First-principles data

Task: estimate the GGA-PBE result for a two-dimensional structure of InGe₂SbS₅.
Answer: formation energy -0.31 eV atom⁻¹

Q: What does GW (G0W0 from LDA) give for CuAu-ordered Ga₂PAs in P-4m2 (biaxial ε∥ = -2%, (001) plane)?
A: The theoretical direct gap Eg,dir is 1.722 eV.
Experiment gives GaP0.5As0.5 (alloy, F-43m) a smallest direct gap of 2.04 eV (polycrystal, 1e+17 carriers per cm³, 300 K, electroreflectance).

Q: What does GGA-PBE give for In3AlN4 in R3m (-0.8% biaxial strain in the (0001) plane)?
A: The lattice parameter a is 3.425 angstrom, the unit-cell parameter c is 34.28 angstrom, the ρ is 6.114 g/cm3, the mean NN distance is 2.064 angstrom, the shortest Al–neighbor distance in the first coordination shell is 1.874 angstrom and the maximum distance from Al to its first-shell neighbors is 2.048 angstrom.

Q: What does revTPSS give for cubic PbZrO₃?
A: The B0 is 167 GPa.
Experimentally, PbZrO3 (Pbam) has a bulk modulus of 102 GPa.

Q: What does revPBE give for PbPdF4 in I4/mcm?
A: The effective mass of electrons is 1.23 m0.

Q: What does PET-OMat-S (machine-learned potential) give for CdBeSeTe in P3m1?
A: The formation energy is -0.50 eV atom⁻¹.

Task: estimate the GGA-PBEsol result for HfNbCN in P4/mmm.
Answer: atomic volume 11.2 Å³ per atom

Q: What does DFT-LDA give for PdMn in P4/mmm (in the unit cell of NiMn)?
A: The DOS within ~0.2 eV of EF is 0.862 states/eV per atom, the spin polarization P close to the Fermi level is -34.77 % and the maximum atom-resolved spin moment is 3.426 μ_B.
When unstrained PdMn (CuAuI type, P4/mmm) is measured, the ordered moment is 4.4 μB (for Mn, 298 K, neutron diffraction).

Task: estimate the GGA-PBE result for GaAl₅As₆ in Cm (uniaxial [100] strain of -1%).
Answer: lattice parameter a 14.90 angstrom, lattice parameter b 4.061 angstrom, unit-cell parameter c 9.701 angstrom, ρ 3.846 g/cm3, mean NN distance 2.477 angstrom and shortest Ga–neighbor distance in the first coordination shell 2.490 angstrom

Task: estimate the HSEsol result for cubic CsPbF3 in Pm-3m.
Answer: theoretical Eg 3.29 eV

Q: What does HSE06@PBE give for YTaO₄ in P-4m2 (at p = 2.5 GPa)?
A: The theoretical Eg is 4.41 eV.
Measurements on YTaO4 (phase not stated) at ambient pressure find an optical gap of 5.1 eV (absorbance spectrum).

Q: What does GGA-PBEsol give for Mn₃AuZn₂ in Cmmm?
A: The DOS within ~0.2 eV of EF is 0.857 states/eV per atom, the spin polarization P close to the Fermi level is -56.74 % and the maximum atom-resolved spin moment is 3.173 μ_B.

Q: What does GGA-PBE give for Pb₆C₅Ge in Cm?
A: The DOS within ~0.4 eV of EF is 0.140 states/eV per atom.

Q: What does GW (G0W0 from PBE) give for PdAs₂ in C2/c?
A: The theoretical direct gap Eg,dir is 0.851 eV.

Q: What does GGA-PBEsol give for MnRh₂O₄ in Fd-3m (biaxial ε∥ = -2.4%, (001) plane)?
A: The maximum atom-resolved spin moment is 4.138 μ_B and the mean in-plane normal stress in the tension-positive convention is -4.928 GPa.

Task: estimate the GGA-PBEsol result for Ge₃N₄ in P31c (uniaxial [0001] strain of +1.2%).
Answer: effective mass of electrons 0.25 m0

Task: estimate the GGA-PBE result for Y₃ScCu₄ in Im-3m (biaxial ε∥ = -1.5%, (001) plane).
Answer: DOS within ~0.2 eV of EF 0.650 states/eV per atom, ΔE vs. the undeformed cell 3.325 meV atom⁻¹ and mean in-plane normal stress in the tension-positive convention -1.791 GPa

Q: What does EAM (force field) give for hcp Co (biaxial ε∥ = +3.6%, (0001) plane)?
A: The lowest zone-center optical phonon frequency (negative if imaginary) is 176.9 cm⁻¹.

Q: What does HSE give for HfMo3N4 in Cmmm?
A: The theoretical Eg is 0.00 eV.

Q: What does GGA-PBEsol give for InGaAlN₃ in Cmc2₁ (at p = 10 GPa)?
A: The maximum distance from Al to its first-shell neighbors is 1.882 angstrom and the volume change is -5.074 %.

Task: estimate the DFT-LDA result for VOF in Pnma.
Answer: DOS within ~0.4 eV of EF 0.387 states/eV per atom, spin polarization P close to the Fermi level 93.73 %, maximum atom-resolved spin moment 1.868 μ_B and relative energy vs. the R-3 polymorph -38.85 meV atom⁻¹

Task: estimate the r²SCAN result for MgSn₅O₆ in P3m1 (remark: doubtful: it includes the strain energy of another functional's geometry).
Answer: formation energy -1.30 eV atom⁻¹

Task: estimate the GGA-PBEsol result for a two-dimensional structure of TaMoS₄ (uniaxial ΔL/L0 = +1% along the in-plane direction orthogonal to a shortest lattice vector).
Answer: DOS within ~0.2 eV of EF 0.441 states/eV per atom, ΔE vs. the undeformed cell 0.919 meV atom⁻¹ and in-plane uniaxial stress (+ tensile, − compressive) 1.138 N/m

Task: estimate the GGA-PBEsol result for NaVS2 in R-3m (on the lattice of NaVSe2).
Answer: magnetization M 0.50 Bohr magnetons per atom